First-principles data

Crystal; Symmetry; Method; Result
GeCO4; C2; PBE; "ρ 3.503 g/cc; mean NN distance 1.484 Å; a-axis length 4.599 Å; b 7.879 Å; lattice parameter c 7.785 Å; cell angle beta (conventional cell) 92.61 °"
ZnSnN2; R3m; PBEsol; "ρ 6.508 g/cc; mean NN distance 2.039 Å; a-axis length 3.383 Å; lattice parameter c 16.38 Å; average Sn-site bond length (first coordination sphere) 2.019 Å"
LuAg2NiO4; C2/m; PBE; "ρ 7.805 g/cc; mean NN distance 2.037 Å; a-axis length 12.58 Å; b 3.265 Å; lattice parameter c 5.365 Å; cell angle beta (conventional cell) 97.52 °"
ordered WS1.5Se0.5; P3m1; PBE+D3(BJ); "ρ 8.353 g/cc; mean NN distance 2.430 Å; a-axis length 3.184 Å; lattice parameter c 12.29 Å; mean distance d_avg of the 6 nearest atoms from the W site 2.440 Å"
Hf2CN; P2/m; r2SCAN; "ρ 13.28 g/cc; mean NN distance 2.274 Å; a-axis length 5.600 Å; b 3.237 Å; lattice parameter c 7.923 Å; cell angle beta (conventional cell) 90.01 °"
GaIn2NAs2; I-4m2; PBE; "ρ 5.670 g/cc; mean NN distance 2.375 Å; a-axis length 4.010 Å; lattice parameter c 16.88 Å; mean distance d_avg of the 4 nearest atoms from the N site 2.287 Å"
ThCo2Ge2; P4/nmm; r2SCAN; "ρ 10.03 g/cc; mean NN distance 2.531 Å; a-axis length 4.160 Å; lattice parameter c 9.476 Å; average Co-site bond length (first coordination sphere) 2.391 Å"
ScInAl2Se6; R3; PBEsol; "ρ 5.096 g/cc; mean NN distance 2.575 Å; a-axis length 6.612 Å; lattice parameter c 17.75 Å; average Se-site bond length (first coordination sphere) 2.598 Å"
HfTaNbC3; P3m1; r2SCAN; "ρ 11.68 g/cc; mean NN distance 2.249 Å; a-axis length 3.202 Å; lattice parameter c 7.819 Å; mean distance d_avg of the 6 nearest atoms from the Hf site 2.289 Å"
PbHf3Se8; Cmmm; PBEsol; "ρ 7.107 g/cc; mean NN distance 2.618 Å; a-axis length 8.988 Å; b 9.090 Å; lattice parameter c 7.860 Å; mean distance d_avg of the 6 nearest atoms from the Hf site 2.629 Å"
ordered W0.75Mo0.25Se2; Cmcm; PBE+D3(BJ); "ρ 8.922 g/cc; mean NN distance 2.533 Å; a-axis length 6.562 Å; b 11.37 Å; lattice parameter c 12.77 Å"
GeZnO2; P3m1; PBE; "ρ 4.437 g/cc; mean NN distance 1.987 Å; a-axis length 3.252 Å; mean distance d_avg of the 4 nearest atoms from the Ge site 2.376 Å"